Computed values

Co<sub>5</sub>B<sub>16</sub> (No. 51); r2SCAN; modulus of rigidity: 187 GPa; modulus of elasticity: 457 GPa
Ba<sub>3</sub>NbO<sub>6</sub> (No. 1), start: r²SCAN; spin-polarised G0W0@r2SCAN; energy of the lowest unoccupied d state above the CBM (G0W0 from r2SCAN): 2.71 eV
NiGe<sub>2</sub>SiO<sub>7</sub> (No. 1); r2SCANh; formation energy from the elements: -2.06 eV/atom
NbNOF6 (P-1); r2SCAN+rVV10; K<sub>0</sub>: 25 GPa